Calculated properties

With r2SCAN+rVV10, we obtain for Sr2Cd2As3 [C2/m, No. 12] a magnetic moment per atom of 0.00 μB per atom. Calculations on Cu19O10 [P2/m, No. 10] with r2SCAN+U+rVV10 yield a magnetic moment per atom of 0.00 μB per atom. Calculations on Sc4Ta2C5 [Cm, No. 8] with r²SCAN yield a magnetic moment per atom of 0.00 μB per atom. Calculations on KBiO2 [C2/c, No. 15] with HSEsol yield a magnetic moment per atom of 0.00 μB per atom.